Calculated properties

Calculations on V_O defect in the interface region of a-HfO₂ on a-InGaZn₄O₇ (5.5 Å from interface 2 in a-HfO₂, coordinated by 4 Hf, EF at the a-InGaZn₄O₇ VBM, chemical potential referenced to O₂ molecules) with HISS (remark: one site in one model; not checked against measurements) yield a formation energy of the defect with charge q = 0 of 6.52 eV. Calculations on cyclo[CH2CH2CH2CH2CH] adsorbed on Si-terminated HfSi(210) (axes b < c < a) with r²SCAN+rVV10//rev-vdW-DF2 (remark: the same calculation in rev-vdW-DF2 missed its lab check) yield a formation energy (reference species: CH₄(g), H₂(g)) of 4.03 eV. Calculations on O interstitial in 4:1:1 (In:Ga:Zn) amorphous In-Ga-Zn oxide (at a site where it rests at charge 0 as a peroxide ion, with O bonded to In at 2.22 Å, In at 2.30 Å, In at 2.30 Å, and O bonded to In at 2.16 Å, In at 2.17 Å, Fermi level at the conduction band minimum, against ½O2) with HSE06 (relaxed in HSE06) (remark: a learned potential made the glass; not checked against measurements, and a related check on crystals missed; one site in one model; includes a lasting rearrangement of the glass) yield a formation energy at charge 0 of 0.59 eV, a formation energy at charge -1 of 0.49 eV and a formation energy at charge -2 of -0.60 eV. Calculations on adsorbed Co(CH₂CHCH₂)(CO)₂ on Co/Si-terminated CoSi(100) with RPBE//rev-vdW-DF2 (remark: the same calculation in rev-vdW-DF2 missed its lab check) yield an E_form using solid Co and CH₄, H₂O and H₂ gases as references of 6.36 eV. With rev-vdW-DF2, we obtain for SiHCH₂CHCH₂ adsorption on Si-terminated MnP-type RhSi(011), axes ordered b < a < c (remark: this method missed its lab check) a formation energy taking CH₄(g), SiH₄(g) and H₂(g) as reference states of 1.22 eV. With HISS, we obtain for oxygen vacancy (V_O) in the vicinity of the Al₂O₃/Al₀.₂₅Ga₀.₇₅N(0001) interface (Al₂O₃/Al₀.₂₅Ga₀.₇₅N interface #1 (Ga-polar, (0001)), 2.7 Å on the amorphous Al₂O₃ side, bonded to 4 Al, EF at the valence-band top of Al₀.₂₅Ga₀.₇₅N, O₂ molecules as reference) (remark: one site in one model; includes a wider rearrangement of the stack; not checked against measurements) a formation energy of the defect with charge q = 0 of 5.97 eV. With r²SCAN+rVV10//rev-vdW-DF2, we obtain for atomic Al adsorbed on Al-terminated RuAl(100) (remark: the same calculation in rev-vdW-DF2 missed its lab check) a formation energy against Al(s) of 1.05 eV. Calculations on SiN(C(CH₃)(NCH(CH₃)₂))(CH(CH₃)₂) on Co(0001) with rev-vdW-DF2 (remark: this method missed its lab check) yield a formation energy ΔEf with respect to gaseous CH₄, NH₃, SiH₄ and H₂ of 4.67 eV. With optB88-vdW//rev-vdW-DF2, we obtain for Cu(P(CH3)3)Cp adsorbed on Al-terminated θ-CuAl2(001) (remark: the same calculation in rev-vdW-DF2 missed its lab check) a formation energy (against Cu(P(CH3)3)Cp(g)) of -1.93 eV and an E_form using solid Cu and CH₄, PH₃ and H₂ gases as references of 5.76 eV. Calculations on CC(C)O on Ru(10-15) with RPBE//rev-vdW-DF2 (remark: the same calculation in rev-vdW-DF2 missed its lab check) yield a formation energy taking CH₄(g), H₂O(g) and H₂(g) as reference states of 5.16 eV. Calculations on fluorine substituting for oxygen in amorphous indium gallium zinc oxide (In:Ga:Zn = 10:1:1) (averaged over sites, Fermi level at EC, chemical potentials from ½F₂ and ½O₂) with HSE06 hybrid DFT (remark: a learned potential made the glass; not checked against measurements; some sites trap no further electrons) yield a formation energy at charge +1 of -1.40 eV. Calculations on CCHCHCHC(ads) on Mo₃Si(110) with Si termination with optB88-vdW//rev-vdW-DF2 (remark: the same calculation in rev-vdW-DF2 missed its lab check) yield a formation energy (reference species: CH₄(g), H₂(g)) of 6.01 eV. Calculations on Ta(N(CH3)2)(NH) adsorbed on N-terminated ε-TaN(10-11) with RPBE//rev-vdW-DF2 (remark: the same calculation in rev-vdW-DF2 missed its lab check) yield an E_form using solid Ta and CH₄, NH₃ and H₂ gases as references of 1.02 eV. With DD-PBE0, we obtain for interstitial F in amorphous In-Ga oxide (In:Ga = 3:1) (at a site where it rests at charge -1 as a fluoride ion, with F bonded to In at 2.09 Å, In at 2.34 Å, In at 2.37 Å, Fermi level at the conduction band minimum, against ½F2) (remark: a learned potential made the glass; not checked against measurements; one site in one model; includes a lasting rearrangement of the glass) a formation energy at charge -1 of -3.21 eV. With optB88-vdW//rev-vdW-DF2, we obtain for SiH3SiHSiH3 adsorbed on Ni/Si-terminated NiSi(111) precovered with 2.6 Si per nm² (1.16 nm² cell) (remark: the same calculation in rev-vdW-DF2 missed its lab check on clean surfaces) a formation energy (reference species: SiH₄(g), H₂(g)) of -0.90 eV and a change in adsorption energy relative to the clean surface (positive = weaker binding) of 0.30 eV. With r²SCAN+rVV10//rev-vdW-DF2, we obtain for NH2 adsorbed on Rh(111) precovered with 9.9 O per nm² (1.01 nm² cell) (remark: the same calculation in rev-vdW-DF2 missed its lab check on clean surfaces; the layer rearranges into a higher form than its reference, and a lower one may exist; the search may have missed a lower arrangement of the layer; the slab's lower magnetic state isn't used) a formation energy (reference species: NH₃(g), H₂(g)) of 0.03 eV and a change in adsorption energy relative to the clean surface (positive = weaker binding) of 0.61 eV. With RPBE//rev-vdW-DF2, we obtain for MoO2(HBr)(NH2)Br adsorbed on Mo/N-terminated β-Mo2N(001) (remark: the same calculation in rev-vdW-DF2 missed its lab check; some starts fell apart, so it may be short-lived) a formation energy relative to Mo(s), HBr(g), NH₃(g), H₂O(g) and H₂(g) of -3.86 eV. With rev-vdW-DF2, we obtain for adsorbed Al(CH₃)Cl on Al/Ni-terminated NiAl(110) (remark: this method missed its lab check) an E_form using solid Al and CH₄, HCl and H₂ gases as references of -1.75 eV. With optB88-vdW//rev-vdW-DF2, we obtain for IrI adsorbed on Si-terminated IrSi(011) (axes b < a < c) (remark: the same calculation in rev-vdW-DF2 missed its lab check) an energy of formation from Ir(s), HI(g) and H₂(g) of -0.90 eV. With HSE06 hybrid DFT, we obtain for interstitial molecular O₂ in amorphous In-Ga-Zn-O with In:Ga:Zn of 3:1:2 (mean of sites neighboring voids, εF at the CBM, chemical potential set by O₂ gas) (remark: a learned potential made the glass; not checked against measurements, and a related check on crystals missed; without dispersion) a formation energy at charge 0 of 1.30 eV, a formation energy at charge -1 of 0.68 eV and a formation energy at charge -2 of 0.38 eV. With rev-vdW-DF2, we obtain for Al(CH3CH(CH2)CH3)Br adsorbed on Al-terminated Al3Ta(110) (remark: this method missed its lab check) an E_form using solid Al and HBr, CH₄ and H₂ gases as references of 0.26 eV. Calculations on Al(CH3CH(CH2)CH3)Cp adsorbed on Al-terminated γ-TiAl(110) with rev-vdW-DF2 (remark: this method missed its lab check) yield an energy of formation from Al(s), CH₄(g) and H₂(g) of 7.06 eV. Calculations on CH₃CO on Ir(211) with optB88-vdW//rev-vdW-DF2 (remark: the same calculation in rev-vdW-DF2 missed its lab check) yield a formation energy taking CH₄(g), H₂O(g) and H₂(g) as reference states of 0.79 eV. Calculations on WBr2 adsorbed on Si-terminated tetragonal WSi2(112) with rev-vdW-DF2 (remark: this method missed its lab check) yield an energy of formation from W(s), HBr(g) and H₂(g) of -2.46 eV. With RPBE//rev-vdW-DF2, we obtain for atomic C adsorbed on Si-terminated tetragonal MoSi2(112) (remark: the same calculation in rev-vdW-DF2 missed its lab check; the surface itself rearranges) a formation energy (reference species: CH₄(g), H₂(g)) of 2.59 eV. Calculations on interstitial Cl in amorphous In-Ga-Zn oxide (In:Ga:Zn = 1:1:2) (at a site where it rests at charge -1 as a chloride ion, with Cl bonded to Ga at 2.61 Å, In at 2.62 Å, In at 2.70 Å, Fermi level at the conduction band minimum, against ½Cl2) with r2SCAN meta-GGA (remark: a learned potential made the glass; not checked against measurements; one site in one model) yield a formation energy at charge -1 of -1.16 eV. Calculations on CH₃C(N)NC(CH₂)CH₂ on Cu(111) with RPBE//rev-vdW-DF2 (remark: the same calculation in rev-vdW-DF2 missed its lab check) yield a formation energy taking CH₄(g), NH₃(g) and H₂(g) as reference states of 8.89 eV. With RPBE//rev-vdW-DF2, we obtain for SiF₃(ads) on NbSi₂(10-12) with Si termination (remark: the same calculation in rev-vdW-DF2 missed its lab check) a formation energy taking HF(g), SiH₄(g) and H₂(g) as reference states of -3.57 eV. With r2SCAN meta-GGA, we obtain for an O vacancy near the interface of SiO2 on Si3N4 (5.1 Å into the amorphous SiO2 from interface 1, at a site bonded to 2 Si, Fermi level at the VBM of amorphous Si3N4, against O2 molecules) (remark: one site in one model; includes a wider rearrangement of the stack; not converged with the cell's size; not checked against measurements) a formation energy of the defect with charge q = +2 of 4.76 eV. With r²SCAN+rVV10//rev-vdW-DF2, we obtain for Mo((CH3)3CN)2(N(CH3)2) adsorbed on Mo(321) (remark: the same calculation in rev-vdW-DF2 missed its lab check) an E_form using solid Mo and CH₄, NH₃ and H₂ gases as references of 3.93 eV. Calculations on fluorine substituting for oxygen in amorphous indium gallium zinc oxide (In:Ga:Zn = 2:1:2) (parent site O, CN = 4: Zn 2.01 Å, In 2.08 Å, In 2.19 Å, In 2.24 Å, Fermi level: CBM, references: ½F₂, ½O₂) with r2SCAN meta-GGA (remark: a learned potential made the glass; not checked against measurements; one site in one model; the ion has left its site, so it's more like an interstitial near a neutral vacancy) yield a formation energy at charge -1 of 0.80 eV. Calculations on H at an interstitial site in amorphous InGaZnO₄ formed by cooling at 3 K/ps (mean over 3 sites with 1 In + 2 Zn around the site, Fermi level at the conduction band minimum, against ½H2) with HSE06 hybrid DFT (remark: a learned potential made the glass; not checked against measurements) yield a formation energy E_f of the -1 charge state (-1 state restricted to the hydride) of 1.35 eV.